First-principles data

[rev-vdW-DF2] rhombohedral Sb in R-3m, Bi substituting for Sb, 1 in 32: near-Fermi-level density of states (DOS, window half-width ≈ 0.4 eV) = 0.198 states/eV per atom
[r2SCAN+D4] hexagonal LaHg2 in P6/mmm, (11-20)-oriented surface, 5.0 Å film: WF = 3.6 eV
[HSE06@PBE] zinc blende GaP, (1 1 0)-oriented surface, 3.8 Å film: theoretical bandgap energy = 2.6 eV; vs measured: bulk GaP (F-43m): band gap = 2.2 eV
[r²SCAN] Si-I: B_0 = 97 GPa; vs measured: bulk modulus = 97.8 GPa